{"compound": "the reaction Ru(tmm)(CO)3* → Ru(CO)3* + tmm* on Ru(0001) precovered with 10.1 H per nm²", "system": "1.59 nm² cell, tmm: trimethylenemethane", "method": "rev-vdW-DF2", "remark": "this method missed its lab check on clean surfaces' barriers; an adsorbed state may be short-lived; the search may have missed a lower arrangement of the layer; DFT didn't follow the whole path", "ETS − EIS, with the adsorbed reactant as initial state [eV]": 0.43}
{"compound": "(0001)-oriented β-phase Si₃N₄ with surface densities of 6.0 F/nm² and 6.0 NH/nm², onto which 0.7 HF/nm² have then adsorbed", "system": "reaction HF(g) → HF(surface, split or whole), surface area of 1.50 nm² per cell", "method": "r²SCAN+rVV10", "remark": "not checked against measurements", "coverage-averaged reaction energy, 0 → this coverage [eV]": -0.39}
{"compound": "ferroelectric orthorhombic HfO₂", "system": "nitrogen on the oxygen site (N_O), Wyckoff 4a site, coordinated by 3 Hf and 1 O, mean neighbour distance 2.21 Å", "method": "DD-RSH-CAM", "N–O nearest-neighbour bond length for charge +2 [Å]": 1.39, "N off-site displacement, q = +2 [Å]": 1.01, "N–O nearest-neighbour bond length for charge +1 [Å]": 1.51, "N off-site displacement, q = +1 [Å]": 0.35, "N–Hf nearest-neighbour bond length for charge 0 [Å]": 2.10, "N off-site displacement, q = 0 [Å]": 0.02}
{"compound": "methylated a-SiO₂ slab modeling SiOCH, bearing 2.8 Si-CH₃ groups and 1.4 OH groups per nm²", "system": "(diisopropylamino)silane adsorbed, A = 1.45 nm² per cell", "method": "transition-state theory on rev-vdW-DF2//r²SCAN+rVV10", "remark": "not checked against measurements; one patch of a glass that a learned potential made; the slab may have a lower form", "150 °C rate constant for desorption as the intact molecule, as log10(k/s⁻¹)": 11.7}
{"compound": "Al", "space_group": "Fm-3m, cubic", "system": "random distribution of P on the Al sublattice, defect-to-lattice-site ratio 2.9:100, frozen ions, orientationally averaged", "method": "LDA + Kubo-Greenwood on PBEsol geometries", "remark": "not checked against measurements", "residual electrical resistivity [μΩ cm]": 5.7, "residual resistivity per unit defect concentration [μΩ cm per % of sites]": 2.0}
{"compound": "Cu", "space_group": "Fm-3m", "system": "adsorbed atomic Se on the (111) surface, unreconstructed, with the A step (close-packed, with a square microfacet), on the vicinal (557) surface with terraces 12.4 Å wide, one Se per 7.6 Å of step, with Se at the step, bonded to 2 Cu of the step's edge, 2 Cu of the step's foot and 1 Cu of the terrace", "method": "PBEsol", "remark": "not checked against measurements", "E − E(most stable terrace site) [eV]": -0.54}
{"compound": "low-density non-crystalline InGaZnO₄ (mass density 4.75 g/cm³)", "system": "O atom (bonded to 2 Ga and 1 Zn; 3.16 Å from the defect) at an O vacancy holding one H (charge -1; as H on metal; the missing O was bonded to 2 In and 1 Ga; nearest metals Ga at 1.9 Å, In at 2.0 Å, In at 2.2 Å, Zn at 3.3 Å and Zn at 3.4 Å)", "method": "HSE06 on r²SCAN geometries", "remark": "such values missed their lab check; a learned potential made the glass; the structure isn't a minimum in HSE06; metals trap two of the electrons, and in HSE06 such forms are almost never as stable as charge +1", "nuclear quadrupole coupling constant C_Q of ¹⁷O [MHz]": 6.05}
{"compound": "amorphous WO₃ slab with a surface OH density of 4.1 per nm², modeling the native oxide on tungsten", "system": "tricarbonyl(trimethylenemethane)ruthenium adsorbed on a full inhibitor layer of butylphosphonic acid (bound by BuPO3H2 + OH* → PC4H10O3* + H2O; 1.4 per nm²), 1.46 nm² periodic slab, gas held at 10 Pa", "method": "transition-state theory on r²SCAN+rVV10", "remark": "not checked against measurements; one patch of a glass that a learned potential made; with estimated vibrations", "log10 of the equilibrium fractional coverage by the intact molecule at 250 °C, ignoring reactions": -7.3}
{"compound": "HfCp2Me2 adsorbed on Si(100)-(2×1), with one H on each dimer atom", "system": "undissociated, 0.85 molecules/nm²", "method": "RPBE-D3//r²SCAN+rVV10", "remark": "not checked against measurements", "ΔE_ads (negative means binding) [eV]": -0.50}
{"compound": "Cu2O", "space_group": "Pn-3m", "system": "Cr on Cu's site", "method": "r²SCAN", "number of singly occupied orbitals in the +1 charge state": 4, "number of singly occupied orbitals in the 0 charge state": 5, "local magnetic moment on the Cr atom in charge state +1, within its PAW sphere [μ_B]": 3.32, "local magnetic moment on the Cr atom in charge state 0, within its PAW sphere [μ_B]": 3.47}
{"compound": "hydroxylated monoclinic ZrO₂(-111) surface (4.5 bridging OH/nm²)", "system": "intact adsorbed acetic acid, adsorbate coverage of 0.75 per nm²", "method": "r²SCAN on r²SCAN+rVV10 geometries", "remark": "at best metastable, as a reacted form is lower; a bond of the surface opens", "vacuum level (VL) shift due to the adsorbate, referenced to the adsorbate-free surface [eV]": -0.14}
{"compound": "clean (0001) facet of α-Al₂O₃", "system": "etch step *AlF + HF(g) → *AlF-F + H (on 1 O) (HF splitting its H-F bond; once the site has reacted with 1 HF), surface area of 1.37 nm² per cell", "method": "r²SCAN+rVV10", "aluminum-fluorine distance in the transition-state geometry, for the bond that forms [Å]": 1.94, "F-H separation at the saddle point (bond broken in the reaction) [Å]": 1.26, "lower bound on ν‡, the imaginary frequency at the saddle point [cm-1]": 91}
{"compound": "clean (110) surface of molybdenum", "system": "tricarbonyl(trimethylenemethane)ruthenium adsorbed on a full inhibitor layer of bis(dimethylamino)dimethylsilane (bound by SiMe2(NMe2)2 → SiC6H17N2* + ½ H2; 2.0 per nm²), less one molecule per cell,, A = 1.54 nm² per cell", "method": "r²SCAN+rVV10", "remark": "not checked against measurements; the adsorbed molecule has taken so much charge that it has all but reacted; the inhibitors move aside, over an unknown barrier", "adsorption energy for molecular (undissociated) adsorption, negative if favourable [eV]": -5.38}
{"compound": "the reaction MoCl2* → MoCl* + Cl* on Si-terminated Mo3Si(110)", "method": "harmonic transition-state theory on r²SCAN+rVV10//rev-vdW-DF2", "remark": "the same calculation in rev-vdW-DF2 missed its lab check on barriers", "lg(k_fwd/s⁻¹) at 200 °C": 8.6, "lg(k_fwd/s⁻¹) at 300 °C": 9.4, "lg(k_fwd/s⁻¹) at 400 °C": 10.0, "log10(k_rev/s⁻¹) at 300 °C, per site at unit coverages": 10.8}
{"compound": "gas-phase dissociative electron attachment e⁻ + EtCpH → EtCp⁻ + H", "system": "parent molecule: 1-ethylcyclopentadiene", "method": "ωB97M-V//ωB97X-D3(BJ)", "remark": "not checked against measurements", "0 K thermochemical threshold energy [eV]": 1.73}
{"compound": "the gas-phase dissociative electron attachment e⁻ + ReO2Cl2 → ReOCl2 + O⁻", "method": "r²SCAN-D4//ωB97X-D3(BJ)", "remark": "not checked against measurements", "0 K thermochemical threshold energy [eV]": 4.57}
{"compound": "4H-SiC", "space_group": "P6₃mc, hexagonal", "system": "silicon-on-carbon antisite (Si_C), k configuration on the C sublattice, M(q = +1) = 1 μ_B, M(q = 0) = 0 μ_B", "method": "DD-r²SCAN + one-dimensional multiphonon theory with HSE06 coupling", "remark": "from an extrapolated curve; near or past the s-wave limit, so it only shows fast capture; such values missed their lab check badly, and real capture can be far faster", "direct non-radiative multiphonon capture cross-section for holes at 300 K, defect initially in charge state 0 [cm²]": 3.2e-14}
{"compound": "single Ir atom on free-standing ML 1T-HfS₂ with a top-bottom S vacancy pair at the shortest possible separation", "system": "adsorption geometry, 46-atom sheet under periodic boundary conditions", "method": "r²SCAN+rVV10", "remark": "the spin state depends on the k-mesh", "HOMO energy referenced to vacuum at the atom-bearing face [eV]": -5.01, "energy of the lowest unoccupied state referenced to the atom-side vacuum level [eV]": -4.85}
{"compound": "contact between two silicon-terminated (111) faces of fluorite-phase NiSi₂ with 8 chlorine atoms per square nanometer in between", "system": "lower layer first, close-packed directions parallel, aligned electrodes", "method": "r²SCAN", "remark": "an idealized interface", "net areal charge of the Cl from Bader (QTAIM) partitioning [e/nm²]": -6.1}
{"compound": "Si dangling bond (backed by two Ge and one O) with added H near the interface of HfO2/SiO2 on Si0.75Ge0.25(001) strained to Si", "system": "0.4 Å into the Si₀.₇₅Ge₀.₂₅ from interface 4, lower (001) face of Si₀.₇₅Ge₀.₂₅ against SiO₂", "method": "r²SCAN", "remark": "one site in one model; a lower structure may be missing; the same calculation in HSE06 missed its lab check", "binding energy of H relative to a free H atom (positive if bound), charge state 0 before and after binding [eV]": 3.66, "E_bind(H) (relative to the isolated atom, εF at the VBM of Si₀.₇₅Ge₀.₂₅, positive if exothermic) [eV]": 3.66, "energy released on binding a free H atom with the Fermi level in the middle of the Si₀.₇₅Ge₀.₂₅ band gap [eV]": 3.66, "hydrogen binding energy referenced to the isolated atom in the n-type limit (Fermi energy at the CBM of Si₀.₇₅Ge₀.₂₅, positive if favorable) [eV]": 3.57}
{"compound": "hydroxylated (0001) surface of wurtzite-type ZnO, bearing 5.6 bridging OH groups per square nanometre", "system": "reaction O-H* + SnMe(NMe2)3 → O-SnMe(NMe2)2* + HNMe2 (first ligand exchange), A = 1.08 nm² per surface cell", "method": "rev-vdW-DF2//r²SCAN+rVV10", "remark": "not checked against measurements; the polar slab has an unscreened field", "ΔE_ads before reaction (negative if bound) [eV]": -1.62, "E_rxn (separated products vs. separated reactants) [eV]": -1.41, "reaction energy excluding product desorption (separated reactants to adsorbed products) [eV]": -1.82, "product desorption energy [eV]": 0.41}
{"compound": "La,Nb-codoped polar orthorhombic ZrO₂ (Pca2₁) with 6.25% La and 6.25% Nb on the cation sites", "system": "film orientation (001), -2% biaxial strain, Zr₂₈La₂Nb₂O₆₄ simulation cell, one quasi-random structure", "method": "r²SCAN+rVV10", "theoretical density [g cm⁻³]": 6.239, "effective polar phonon frequency [cm-1]": 302}
{"compound": "the reaction SiHI* → SiI* + H* on Ni-terminated δ-Ni2Si(100) (axes b < a < c)", "method": "harmonic transition-state theory on rev-vdW-DF2", "remark": "this method missed its lab check on barriers", "lg(k_fwd/s⁻¹) at 200 °C": 11.2, "lg(k_fwd/s⁻¹) at 300 °C": 11.6, "lg(k_fwd/s⁻¹) at 400 °C": 11.8}